First-principles data

| compound | space group | functional | result |
|---|---|---|---|
| CsRbSb2Se4 | No. 5 | HSE | computed least direct gap 2.20 eV; computed band gap with spin-orbit coupling 2.10 eV; computed least direct gap with spin-orbit coupling 2.12 eV |
| Ca5P2 | No. 15 | r²SCAN+rVV10 | mean Bader charge (P) -2.32 e |
| C4H5BK2O7 | P212121 | r²SCAN | r2SCAN gap without the coupling 4.17 eV |
| Sc2Au3In | P-3m1 | r²SCAN | mean Bader charge (Sc) 1.66 e; mean Bader charge (Au) -1.25 e; mean Bader charge (In) 0.43 e |
| Zr4PdZn3 | No. 123 | r²SCAN | states at the Fermi level per eV per atom of its element (Zr 4d) 0.71; states at the Fermi level per eV per atom of its element (Pd 4d) 0.34; states at the Fermi level per eV per atom of its element (Zn 3d) 0.007 |
| PbNpBr6 | No. 148 | r²SCAN+rVV10 | site moments (Np) 2.98 μB; site moments (Br) -0.03 μB |
| RbPuV2O8 | C2/m | r²SCAN+U | quadrupole coupling size (V) 3.68 MHz; highest NQR line (V) 0.756 MHz |
| BaMnF5 | No. 15 | r²SCAN+U shifted to the HSE06 gap | refractive index at 589 nm (at 11° from c) 1.54; refractive index at 589 nm (at 38° from a) 1.59; refractive index at 589 nm (along b) 1.62 |
| SrVO3 | P-1 | HSE | computed least direct gap 3.26 eV |
| C14 Laves phase LuOs2 | - | r²SCAN | volume 17.3 Å³/atom |
| La6Ir3Au2 | No. 12 | r²SCAN | electrons per atom (filled shells, Au 5d) 9.6; band centre from the Fermi level (filled shells, Au 5d) -5.05 eV |
| Ga2TeSe2 | No. 9 | r²SCAN+rVV10 | mean Bader basin volume (Ga) 15.7 Å³; mean Bader basin volume (Te) 39.1 Å³; mean Bader basin volume (Se) 31.3 Å³ |
| LaPdCu | No. 187 | r²SCAN | plasma frequency 4.06 eV; rms Fermi velocity 4.89 ×10⁵ m/s; resistivity times mean free path 15.9 ×10⁻¹⁶ Ω m²; lowest plasma frequency 3.43 eV; highest plasma frequency 4.34 eV; resistivity times mean free path along best axis 13.9 ×10⁻¹⁶ Ω m² |
| Cu3VTe3Se | No. 160 | r²SCAN | bulk over shear modulus 1.64; longitudinal sound speed 3.31 km/s; transverse sound speed 1.92 km/s; mean sound speed 2.13 km/s; Debye temperature 217 K; minimum lattice thermal conductivity 0.47 W/(m K) |
| C12H8Cl2N2Pb | No. 15 | r²SCAN + SOC | valence spin splitting 0.00 meV; valence spin splitting coefficient α 0.00 eV Å; conduction spin splitting 0.00 meV; conduction spin splitting coefficient α 0.00 eV Å |
| Zn2In3Ga4 | No. 2 | r²SCAN | interband ε2 (3 eV) 9.6; interband ε2 (5 eV) 1.9 |
| Sc2Mg2Cu3 | No. 166 | r²SCAN | computed band gap 0.00 eV |
| C28H20Br2HgN8O2 | No. 2 | r²SCAN+rVV10 shifted to the HSE06 gap | refractive index at long wavelengths 1.96; electronic permittivity 3.84; refractive index at 589 nm 2.09; birefringence at long wavelengths 0.580; birefringence at 589 nm 0.773; onset of direct absorption at 1 per μm 2.50 eV |
| AgAuSe2 | No. 12 | r²SCAN | states at the Fermi level per eV per atom of its element (Ag 4d) 0.057; states at the Fermi level per eV per atom of its element (Au 5d) 0.066; states at the Fermi level per eV per atom of its element (Se 4p) 0.18 |
| MgIrAl5 | No. 123 | r²SCAN | width of hyperbolic range 0.00 eV; mean interband ε2 from 800 to 2500 nm 41 |
| ZrTiMnIr | No. 216 | r²SCAN | mean Bader charge (Zr) 1.54 e; mean Bader charge (Ti) 1.41 e; mean Bader charge (Mn) -0.54 e; mean Bader charge (Ir) -2.42 e |
| K2MgPuCl6 | No. 14 | r²SCAN+U | mean Bader basin volume (K) 21.8 Å³; mean Bader basin volume (Mg) 5.6 Å³; mean Bader basin volume (Pu) 24.1 Å³; mean Bader basin volume (Cl) 34.0 Å³ |
| AcCuTh2N4 | Cmcm | r²SCAN | electron mass (along a) 0.82 m_e; electron mass (along b) 1.6 m_e; electron mass (along c) 2.6 m_e |
| Fe3Pd6Al | No. 11 | r²SCAN | states at the Fermi level 0.44 per eV per atom |